{"formula": "N dangling bond (back-bonded to two Si atoms) with added H near the Si3N4/Si(001) interface", "case": "distance from interface 1 into the Si: 0.6 Å", "xc": "r2SCAN", "remark": "one site in one model; this method missed its lab check", "N–H bond length in charge state 0 [Å]": 1.028, "harmonic wavenumber of the N-H stretching vibration for charge state 0 [cm-1]": 3301, "N-H stretch wavenumber with anharmonic correction, charge 0 [cm-1]": 3110, "harmonic N–D stretching frequency, charge state 0 [cm-1]": 2412, "N-D stretch frequency including anharmonicity, defect charge 0 [cm-1]": 2311}
{"formula": "an S vacancy with added NH near the interface of amorphous Al2O3 on monolayer MoS2", "case": "1.5 Å into the monolayer MoS2 from interface 1", "xc": "r2SCAN+rVV10", "remark": "one site in one model; this method missed its lab check", "N–H bond length in charge state 0 [Å]": 1.018, "harmonic wavenumber of the N-H stretching vibration for charge state 0 [cm-1]": 3462, "N-H stretch wavenumber with anharmonic correction, charge 0 [cm-1]": 3306, "harmonic N–D stretching frequency, charge state 0 [cm-1]": 2530, "N-D stretch frequency including anharmonicity, defect charge 0 [cm-1]": 2446}